Calculated properties

Q: What does r2SCAN on r2SCAN+rVV10 geometries give for a vacuum-separated HfO2 (101) slab containing 8 cation planes and constructed from the non-centrosymmetric orthorhombic structure (space group Pca2_1) (bulk P along [001], 3 surface oxygen per face per 36 Å² cell replaced, each by 2 fluorine atoms) (remark: not checked against measurements; includes the effect of the field from its faces' net charge; it may have no barrier to the lower form; only metastable)?
A: The excess energy per surface area (mean of both faces, relative to the crystal and free HF and H2O at 0 K) is -0.959 J/m² and the energy relative to the bulk monoclinic (P21/c) phase and free HF and H2O at 0 K is -210.6 meV per cation.

Q: What does r2SCAN+rVV10 give for a vacuum-separated Hf0.5Zr0.5O2 (101) slab containing 8 cation planes and constructed from the non-centrosymmetric orthorhombic structure (space group Pca2_1) (polar axis c, Hf and Zr in alternate planes, with 1 × (3 O replaced by 2 N) on each face per 37 Å² cell, faces named by its polarization as cut) (remark: not checked against measurements; the film left that phase as it relaxed, and what it became depends on the search)?
A: The excess energy per surface area (mean of both faces, relative to the crystal and free NH3 and H2O at 0 K) is 4.038 J/m², the energy relative to the bulk monoclinic (P21/c) phase and free NH3 and H2O at 0 K is 1198.2 meV per cation and the vacuum level at the polarization's positive face minus that at its negative face is 0.07 eV.